Computed values

Task: estimate the r²SCAN result for Rb₂BiWO₄(PO₄) (Ibca, orthorhombic).
Answer: 44 component of the elastic stiffness tensor in Voigt notation 11.0 GPa, 55 component of the elastic stiffness tensor in Voigt notation 8.6 GPa and 66 component of the elastic stiffness tensor in Voigt notation 24.0 GPa

Q: What does r²SCAN+U give for Fe₃(SO₄)₄·2H₂O (P2₁/c, monoclinic)?
A: The 11 component of the elastic stiffness tensor in Voigt notation is 130 GPa, the 12 component of the elastic stiffness tensor in Voigt notation is 29.6 GPa, the 13 component of the elastic stiffness tensor in Voigt notation is 48.4 GPa, the 22 component of the elastic stiffness tensor in Voigt notation is 80.4 GPa, the 23 component of the elastic stiffness tensor in Voigt notation is 27.7 GPa and the 33 component of the elastic stiffness tensor in Voigt notation is 109 GPa.

Task: estimate the r²SCAN result for IrZn2Ga (P63/mmc).
Answer: 11 component of the elastic stiffness tensor in Voigt notation 232 GPa, 12 component of the elastic stiffness tensor in Voigt notation 141 GPa, 13 component of the elastic stiffness tensor in Voigt notation 98.4 GPa, 33 component of the elastic stiffness tensor in Voigt notation 183 GPa and 44 component of the elastic stiffness tensor in Voigt notation 39.3 GPa

Q: What does r²SCAN give for Mg14ZrSn (Amm2)?
A: The 11 component of the elastic stiffness tensor in Voigt notation is 83.7 GPa, the 12 component of the elastic stiffness tensor in Voigt notation is 22.7 GPa, the 13 component of the elastic stiffness tensor in Voigt notation is 24.8 GPa, the 22 component of the elastic stiffness tensor in Voigt notation is 93.2 GPa, the 23 component of the elastic stiffness tensor in Voigt notation is 29.3 GPa and the 33 component of the elastic stiffness tensor in Voigt notation is 82.5 GPa.

Task: estimate the r²SCAN result for Ir2MnAl (P4/mmm).
Answer: 11 component of the elastic stiffness tensor in Voigt notation 344 GPa, 12 component of the elastic stiffness tensor in Voigt notation 159 GPa, 13 component of the elastic stiffness tensor in Voigt notation 192 GPa, 33 component of the elastic stiffness tensor in Voigt notation 305 GPa, 44 component of the elastic stiffness tensor in Voigt notation 153 GPa and 66 component of the elastic stiffness tensor in Voigt notation 148 GPa

Task: estimate the r²SCAN result for NdPt₃ (Pm3̄m, cubic).
Answer: 11 component of the elastic stiffness tensor in Voigt notation 232 GPa, 12 component of the elastic stiffness tensor in Voigt notation 138 GPa and 44 component of the elastic stiffness tensor in Voigt notation 76.9 GPa

Q: What does r²SCAN give for CaInF₅ (Immm, orthorhombic)?
A: The 11 component of the elastic stiffness tensor in Voigt notation is 194 GPa, the 12 component of the elastic stiffness tensor in Voigt notation is 44.2 GPa, the 13 component of the elastic stiffness tensor in Voigt notation is 16.3 GPa, the 22 component of the elastic stiffness tensor in Voigt notation is 107 GPa, the 23 component of the elastic stiffness tensor in Voigt notation is 10.8 GPa and the 33 component of the elastic stiffness tensor in Voigt notation is 249 GPa.

Q: What does r²SCAN give for ScPdAl₂ (Cmcm, orthorhombic)?
A: The 44 component of the elastic stiffness tensor in Voigt notation is 69.1 GPa, the 55 component of the elastic stiffness tensor in Voigt notation is 95.6 GPa and the 66 component of the elastic stiffness tensor in Voigt notation is 47.9 GPa.

Task: estimate the r²SCAN+rVV10 result for C₁₅H₁₃N₃O₂ (P1̄, triclinic).
Answer: 24 component of the elastic stiffness tensor in Voigt notation -0.3 GPa, 25 component of the elastic stiffness tensor in Voigt notation -0.8 GPa, 26 component of the elastic stiffness tensor in Voigt notation 1.7 GPa, 34 component of the elastic stiffness tensor in Voigt notation -5.9 GPa, 35 component of the elastic stiffness tensor in Voigt notation -1.4 GPa and 36 component of the elastic stiffness tensor in Voigt notation 1.8 GPa

Q: What does r²SCAN+U give for Ni₃Fe₄(PO₄)₆ (P1̄, triclinic)?
A: The 24 component of the elastic stiffness tensor in Voigt notation is 4.8 GPa, the 25 component of the elastic stiffness tensor in Voigt notation is -4.7 GPa, the 26 component of the elastic stiffness tensor in Voigt notation is 2.5 GPa, the 34 component of the elastic stiffness tensor in Voigt notation is -1.2 GPa, the 35 component of the elastic stiffness tensor in Voigt notation is -6.9 GPa and the 36 component of the elastic stiffness tensor in Voigt notation is 1.2 GPa.

Q: What does r²SCAN give for WMoRh4 (C2/m)?
A: The 44 component of the elastic stiffness tensor in Voigt notation is 182 GPa, the 55 component of the elastic stiffness tensor in Voigt notation is 117 GPa, the 66 component of the elastic stiffness tensor in Voigt notation is 198 GPa, the 15 component of the elastic stiffness tensor in Voigt notation is 49.9 GPa, the 25 component of the elastic stiffness tensor in Voigt notation is 6.3 GPa and the 35 component of the elastic stiffness tensor in Voigt notation is -65.6 GPa.

Q: What does r²SCAN give for CuZrSnS₄ (Imma, orthorhombic)?
A: The 44 component of the elastic stiffness tensor in Voigt notation is 35.7 GPa, the 55 component of the elastic stiffness tensor in Voigt notation is 39.0 GPa and the 66 component of the elastic stiffness tensor in Voigt notation is 24.9 GPa.

Task: estimate the r²SCAN result for YCuSbO (P4/nmm, tetragonal).
Answer: 11 component of the elastic stiffness tensor in Voigt notation 130 GPa, 12 component of the elastic stiffness tensor in Voigt notation 77.1 GPa, 13 component of the elastic stiffness tensor in Voigt notation 54.1 GPa, 33 component of the elastic stiffness tensor in Voigt notation 112 GPa, 44 component of the elastic stiffness tensor in Voigt notation 33.3 GPa and 66 component of the elastic stiffness tensor in Voigt notation 54.2 GPa

Q: What does r²SCAN+rVV10 give for C₁₄H₁₀ClN₃S₂ (P2₁, monoclinic)?
A: The 46 component of the elastic stiffness tensor in Voigt notation is -1.8 GPa.

Q: What does r²SCAN+U give for LiMnVO₄ (Cmcm, orthorhombic)?
A: The 11 component of the elastic stiffness tensor in Voigt notation is 195 GPa, the 12 component of the elastic stiffness tensor in Voigt notation is 54.9 GPa, the 13 component of the elastic stiffness tensor in Voigt notation is 53.9 GPa, the 22 component of the elastic stiffness tensor in Voigt notation is 179 GPa, the 23 component of the elastic stiffness tensor in Voigt notation is 72.3 GPa and the 33 component of the elastic stiffness tensor in Voigt notation is 166 GPa.

Task: estimate the r²SCAN result for Ba₂Sr₂Pd₃ (C2/m, monoclinic).
Answer: 11 component of the elastic stiffness tensor in Voigt notation 59.0 GPa, 12 component of the elastic stiffness tensor in Voigt notation 21.0 GPa, 13 component of the elastic stiffness tensor in Voigt notation 17.0 GPa, 22 component of the elastic stiffness tensor in Voigt notation 41.4 GPa, 23 component of the elastic stiffness tensor in Voigt notation 25.9 GPa and 33 component of the elastic stiffness tensor in Voigt notation 29.4 GPa

Q: What does r²SCAN give for Mg₇Ag₂Zn₂ (Imm2, orthorhombic)?
A: The 44 component of the elastic stiffness tensor in Voigt notation is 0.3 GPa, the 55 component of the elastic stiffness tensor in Voigt notation is 10.6 GPa and the 66 component of the elastic stiffness tensor in Voigt notation is 31.0 GPa.

Q: What does r²SCAN give for Ca3Pt2Zn4 (C2/m)?
A: The 46 component of the elastic stiffness tensor in Voigt notation is -2.3 GPa.

Task: estimate the r²SCAN+rVV10 result for La₄SbAs₂ (Cmcm, orthorhombic).
Answer: 44 component of the elastic stiffness tensor in Voigt notation 21.9 GPa, 55 component of the elastic stiffness tensor in Voigt notation 28.4 GPa and 66 component of the elastic stiffness tensor in Voigt notation 44.7 GPa

Q: What does r²SCAN+rVV10 give for Cd4SeS3 (Pmn21)?
A: The 11 component of the elastic stiffness tensor in Voigt notation is 82.0 GPa, the 12 component of the elastic stiffness tensor in Voigt notation is 52.9 GPa, the 13 component of the elastic stiffness tensor in Voigt notation is 45.8 GPa, the 22 component of the elastic stiffness tensor in Voigt notation is 82.0 GPa, the 23 component of the elastic stiffness tensor in Voigt notation is 45.9 GPa and the 33 component of the elastic stiffness tensor in Voigt notation is 91.4 GPa.

Task: estimate the r²SCAN result for MgRhPt2 (P4/mmm).
Answer: 11 component of the elastic stiffness tensor in Voigt notation 284 GPa, 12 component of the elastic stiffness tensor in Voigt notation 170 GPa, 13 component of the elastic stiffness tensor in Voigt notation 161 GPa, 33 component of the elastic stiffness tensor in Voigt notation 286 GPa, 44 component of the elastic stiffness tensor in Voigt notation 117 GPa and 66 component of the elastic stiffness tensor in Voigt notation 127 GPa

Q: What does r²SCAN+rVV10 give for InSn₄Te₅ (R3̄m, rhombohedral)?
A: The 11 component of the elastic stiffness tensor in Voigt notation is 77.7 GPa, the 12 component of the elastic stiffness tensor in Voigt notation is 25.2 GPa, the 13 component of the elastic stiffness tensor in Voigt notation is 36.6 GPa, the 33 component of the elastic stiffness tensor in Voigt notation is 67.5 GPa, the 44 component of the elastic stiffness tensor in Voigt notation is 39.9 GPa and the 14 component of the elastic stiffness tensor in Voigt notation is 18.9 GPa.

Task: estimate the r²SCAN+rVV10 result for Cs₂Cu₂TiS₄ (P4₂/mcm, tetragonal).
Answer: 11 component of the elastic stiffness tensor in Voigt notation 83.0 GPa, 12 component of the elastic stiffness tensor in Voigt notation 17.9 GPa, 13 component of the elastic stiffness tensor in Voigt notation 24.9 GPa, 33 component of the elastic stiffness tensor in Voigt notation 58.5 GPa, 44 component of the elastic stiffness tensor in Voigt notation 24.2 GPa and 66 component of the elastic stiffness tensor in Voigt notation 25.5 GPa

Task: estimate the r²SCAN+rVV10 result for Cs2MoO2S2 (P21/c).
Answer: 46 component of the elastic stiffness tensor in Voigt notation -0.7 GPa

Q: What does r²SCAN give for TiTaCr (Imma, orthorhombic)?
A: The 44 component of the elastic stiffness tensor in Voigt notation is 61.4 GPa, the 55 component of the elastic stiffness tensor in Voigt notation is 27.5 GPa and the 66 component of the elastic stiffness tensor in Voigt notation is 57.6 GPa.

Q: What does r²SCAN give for Ti4N3 (Cmmm)?
A: The 11 component of the elastic stiffness tensor in Voigt notation is 369 GPa, the 12 component of the elastic stiffness tensor in Voigt notation is 189 GPa, the 13 component of the elastic stiffness tensor in Voigt notation is 141 GPa, the 22 component of the elastic stiffness tensor in Voigt notation is 425 GPa, the 23 component of the elastic stiffness tensor in Voigt notation is 139 GPa and the 33 component of the elastic stiffness tensor in Voigt notation is 433 GPa.

Q: What does r²SCAN+U give for NiTi₂O₂(PO₄)₂ (P2₁/c, monoclinic)?
A: The 44 component of the elastic stiffness tensor in Voigt notation is 78.2 GPa, the 55 component of the elastic stiffness tensor in Voigt notation is 61.8 GPa, the 66 component of the elastic stiffness tensor in Voigt notation is 78.3 GPa, the 15 component of the elastic stiffness tensor in Voigt notation is 34.3 GPa, the 25 component of the elastic stiffness tensor in Voigt notation is 17.1 GPa and the 35 component of the elastic stiffness tensor in Voigt notation is 16.1 GPa.

Q: What does r²SCAN+U give for Mn₂Ta₂O₇ (C2/m, monoclinic)?
A: The 46 component of the elastic stiffness tensor in Voigt notation is 3.5 GPa.

Q: What does r²SCAN give for Ca₂ZnRhO₆ (C2/m, monoclinic)?
A: The 44 component of the elastic stiffness tensor in Voigt notation is 44.8 GPa, the 55 component of the elastic stiffness tensor in Voigt notation is 57.7 GPa, the 66 component of the elastic stiffness tensor in Voigt notation is 28.4 GPa, the 15 component of the elastic stiffness tensor in Voigt notation is -16.4 GPa, the 25 component of the elastic stiffness tensor in Voigt notation is -7.9 GPa and the 35 component of the elastic stiffness tensor in Voigt notation is -22.8 GPa.

Q: What does r²SCAN give for LaAg(CO₃)₂ (C2/c, monoclinic) (remark: elastically unstable)?
A: The 11 component of the elastic stiffness tensor in Voigt notation is 115 GPa, the 12 component of the elastic stiffness tensor in Voigt notation is 64.3 GPa, the 13 component of the elastic stiffness tensor in Voigt notation is 29.5 GPa, the 22 component of the elastic stiffness tensor in Voigt notation is 49.0 GPa, the 23 component of the elastic stiffness tensor in Voigt notation is 20.6 GPa and the 33 component of the elastic stiffness tensor in Voigt notation is 129 GPa.

Task: estimate the r²SCAN result for Nd3Mn4Sn4 (Immm).
Answer: 44 component of the elastic stiffness tensor in Voigt notation 35.8 GPa, 55 component of the elastic stiffness tensor in Voigt notation 47.8 GPa and 66 component of the elastic stiffness tensor in Voigt notation 62.3 GPa

Task: estimate the r²SCAN result for YNiGa₂Al₂ (Cmcm, orthorhombic).
Answer: 44 component of the elastic stiffness tensor in Voigt notation 49.1 GPa, 55 component of the elastic stiffness tensor in Voigt notation 80.9 GPa and 66 component of the elastic stiffness tensor in Voigt notation 63.4 GPa